First-principles data

Task: estimate the PBE result for Sc3Ga2N5 (space group No. 139) (+1.2% (001) biaxial strain).
Answer: strain normal to the (001) plane -0.937 %

Task: estimate the LDA result for Si2GeSn (space group No. 115) (-2.4% (001) biaxial strain).
Answer: strain normal to the (001) plane 1.973 %

Task: estimate the PBE result for chalcopyrite copper indium disulfide (space group No. 122) (-2% (001) biaxial strain).
Answer: strain normal to the (001) plane 2.561 %

Task: estimate the PBEsol result for ZrTiO4 (zirconium titanate) (space group No. 119) (-1% (001) biaxial strain).
Answer: strain normal to the (001) plane 1.406 %

Q: What does PBE give for LuPrSn6 (space group No. 123) (+0.8% (001) biaxial strain)?
A: The strain normal to the (001) plane is -1.029 %.

Task: estimate the r2SCAN result for Ruddlesden-Popper distrontium stannate (space group No. 139) (+2% (001) biaxial strain).
Answer: strain normal to the (001) plane -1.230 %

Q: What does PBEsol give for Hf2RuNi (space group P4/mmm) (+2% biaxial strain in the (001) plane)?
A: The strain normal to the (001) plane is -2.101 %.

Task: estimate the PBE result for RuNiAl2 (space group P4/mmm) (+1.6% biaxial strain in the (001) plane).
Answer: strain normal to the (001) plane -1.115 %

Q: What does PBE give for NiCuAl2 (space group No. 123) (+1.5% (001) biaxial strain)?
A: The strain normal to the (001) plane is -1.962 %.

Task: estimate the PBEsol result for scheelite lanthanum orthoniobate (+1.5% (001) biaxial strain).
Answer: strain normal to the (001) plane -1.271 %

Task: estimate the r2SCAN result for pre-perovskite lead(II) titanate (+1.2% (001) biaxial strain).
Answer: strain normal to the (001) plane -0.612 %

Task: estimate the PBEsol result for LaPd2P2 (space group No. 139) (+2.4% (001) biaxial strain).
Answer: strain normal to the (001) plane -2.488 %

Task: estimate the PBE result for Mn3Co3Pt2 (space group No. 99) (+2% (001) biaxial strain) (remark: not the ground state).
Answer: strain normal to the (001) plane -2.692 %

Q: What does PBE give for NbZrCrN3 (space group No. 107) (+0.5% (001) biaxial strain)?
A: The strain normal to the (001) plane is -0.337 %.

Q: What does r2SCAN give for SnZrSe4 (space group No. 82) (+2% (001) biaxial strain)?
A: The strain normal to the (001) plane is -2.165 %.

Q: What does PBEsol give for Sr2TiTaO6 (space group No. 123) (-0.75% (001) biaxial strain)?
A: The strain normal to the (001) plane is 0.405 %.

Task: estimate the PBE result for Sc3In2N5 (space group I4/mmm) (+1.5% biaxial strain in the (001) plane).
Answer: strain normal to the (001) plane -1.183 %

Q: What does PBE give for defect chalcopyrite cadmium selenogallate (-1.5% (001) biaxial strain)?
A: The strain normal to the (001) plane is 1.607 %.

Q: What does PBEsol give for ScHf2TaO8 (space group No. 82) (+2% (001) biaxial strain)?
A: The strain normal to the (001) plane is -0.959 %.

Q: What does PBE give for HfZrGe2O8 (space group No. 82) (-0.8% (001) biaxial strain)?
A: The strain normal to the (001) plane is 0.681 %.

Q: What does r2SCAN give for Cd2ZnSe3 (space group No. 119) (+3% (001) biaxial strain)?
A: The strain normal to the (001) plane is -4.149 %.

Q: What does PBEsol give for Ba2InNbO6 (barium indium niobate) (space group No. 123) (+3% (001) biaxial strain)?
A: The strain normal to the (001) plane is -1.872 %.

Q: What does PBEsol give for Ir2Cu (space group No. 140) (-1% (001) biaxial strain)?
A: The strain normal to the (001) plane is 1.160 %.

Q: What does r2SCAN give for Ag2Cu2Al3 (space group No. 107) (+1% (001) biaxial strain)?
A: The strain normal to the (001) plane is -1.394 %.